Calculated properties

compound, space group, system, theory, result
Cu₂Ru₂YC, "P4/mmm, #123", -, optPBE-vdW, formation energy per atom -0.12 eV per atom
LaTiSi3, P63/mmc, -, PET-OMAD-S (machine-learned potential), min. optical phonon freq. at Γ (imag. as negative) 83.38 1/cm
VP4, C2/c, "-2.4% biaxial strain in the (100) plane, other dimensions held", DFT-PBEsol, electronic density of states near the Fermi level (within about 0.2 eV) 0.421 states/eV per atom; strain energy 16.38 meV/atom; mean in-plane stress σ_∥ (positive = tensile) -7.582 GPa
MgZn4SeTe4, R3m, -, DFT-PBEsol, reciprocal of the direction-averaged inverse hole effective mass 0.235 m_0